## MoNbS6V (Cm, #8), +2% biaxial strain in (001), no Poisson relaxation
HSE06+D3(BJ) results
energy difference ΔE with respect to the unstrained lattice: 12.12 meV per atom
average of the two in-plane principal stresses (tension taken as positive): 5.602 GPa